Calculated properties

Fe2Pt2CuNi2 (space group C2/m)
functional: PBEsol
average volume per atom: 12.3 Å³ per atom

BaAl2Mn2O8 (space group P-3)
functional: SevenNet-l3i5 (machine-learned potential)
remark: without LO-TO splitting
highest optical phonon frequency at Γ: 802 cm-1

Sc4AgCu2Zn (space group R-3m, no. 166)
functional: HSE06
calculated band-gap energy: 0.00 eV

Ta3NbRu3Co (space group Amm2, no. 38)
functional: vdW-DF-cx
remark: doubtful: it includes the strain energy of another functional's geometry
formation energy: -0.25 eV atom⁻¹

CsGdSeS (space group P2/m, no. 10)
functional: r2SCAN
average volume per atom: 31.6 Å³ per atom

BaAg2GeSSe3 (space group Cm, no. 8), -0.75% [100] uniaxial strain
functional: SevenNet-0 (machine-learned potential)
average volume per atom: 27.1 Å³ per atom

tetragonal SrRuO3 (space group I4/mcm, no. 140), biaxial ε_∥ = +1.2%, (100) plane
functional: PET-OMat-S (machine-learned potential)
E_strain: 2.748 meV per atom
mean in-plane stress σ_∥ (positive = tensile): 2.930 GPa

Mo4Te5S3 (space group Cm, no. 8)
functional: rVV10
calculated band-gap energy: 0.53 eV

Cs2Cu2ZrTe4 (space group P1, no. 1)
functional: PET-OMAD-S (machine-learned potential)
incompressibility: 15 GPa

ScTiSnN (space group P-6m2, no. 187)
functional: PBEsol
average DOS within approximately ±0.2 eV of the Fermi level: 0.503 states/eV per atom

Hf2TiSe6 (space group C2/m, no. 12), +0.5% [010] uniaxial strain
functional: HSE06+D3
calculated E_g (direct): 0.750 eV
E_strain: 0.196 meV per atom
uniaxial stress (+ tensile, − compressive): 0.579 GPa

Ag2CuAl (space group P4/mmm, no. 123), using the Ni2CuAl cell parameters
functional: r2SCAN
Θ_D (elastic): 441.7 K

La2SiO5 (space group C2/c), +1.5% biaxial strain in the (001) plane
functional: r2SCAN
directionally averaged hole effective mass (harmonic mean): 2.193 m_e
E_strain: 3.269 meV per atom
mean in-plane stress σ_∥ (positive = tensile): 2.162 GPa

Fe7Pt2Ni5 (space group P4/mmm, no. 123)
functional: PET-OMat-S (machine-learned potential)
average volume per atom: 12.1 Å³ per atom

Pt4Rh (space group I4/m, no. 87)
functional: LDA
average DOS within approximately ±0.2 eV of the Fermi level: 1.893 states/eV per atom

W3TaSi8 (space group Cmmm, no. 65)
functional: r2SCAN
average volume per atom: 13.7 Å³ per atom